Compound & Symmetry & Case & Functional & Volume [Å³/atom] \\
\hline
intermetallic RuFe & Cmmm & - & DFT-PBE & 13.2 \\
intermetallic PtCu & P-6m2 & - & DFT-PBEsol & 13.5 \\
Tl3VSe4 (thallium vanadium selenide) & I-43m & - & PET-MAD-S 1.6 (machine-learned potential) & 30.1 \\
NbW2Mo3C6 (niobium tungsten molybdenum carbide) & P3m1 & uniaxially strained by +4.5% along [11-20] & MACE-MPA-0 (machine-learned potential) & 10.7 \\